DFT results

| compound | space group | system | theory | remark | mean atomic volume [Å^3/atom] |
|---|---|---|---|---|---|
| TiNi5 | Cmmm, No. 65 | - | r2SCAN+rVV10 | - | 11 |
| TiRuC | Pmn2_1, No. 31 | - | r2SCAN | - | 12 |
| Na2PbS2 | P-3m1 | - | PET-MAD-S 1.6 (machine-learned potential) | - | 24 |
| Sc2TeSe | P-6m2, No. 187 | - | PBEsol | - | 22 |
| RbMg3ZnPAs2 | Pmm2 | - | PET-OMat-S+D3(BJ) (machine-learned potential) | - | 23 |
| RbAlS2 | Ama2, No. 40 | - | LDA | - | 29 |
| Sr2Ru4Ge2AsP | Amm2, No. 38 | - | r2SCAN | - | 19 |
| LiSnN | P6_3mc, No. 186 | - | PBEsol | - | 15 |
| Sn6S3TeSe2 | Cm, No. 8 | - | HSE06 | - | 28 |
| Ga2AsBi | I-42d | - | PBEsol | - | 27 |
| YFe2GeSi | I4mm, No. 107 | (001) biaxial strain, ε = +1.5% | HISS | doubtful: the cell isn't fully relaxed | 18 |
| PdZn2 | P-3m1, No. 164 | - | LDA | - | 14 |
| Na2K2SSe | P4mm | - | HSE06 | - | 30 |
| Ag2HgGeS2Te2 | C2, No. 5 | [010] axis strained uniaxially by -4.5% | r2SCAN | - | 27 |
| Ge5Se4Te | Immm, No. 71 | - | PBEsol | - | 22 |
| TaWNb4 | Cmmm, No. 65 | - | r2SCAN | - | 18 |